First-principles data

Within DFT (r2SCAN), a (10-10)-oriented surface of Ga$_{3}$NiRh$_{2}$Zr$_{3}$ in P-62m, hexagonal (slab thickness = 18.5 Å) is found to have a theoretical bandgap energy of 0.00 eV.
A (100)-oriented surface of Fe$_{4}$Mn$_{3}$ in C2/m, monoclinic (slab thickness = 8.0 Å) was studied in TM, where its net magnetization equals 1.97 μB per atom.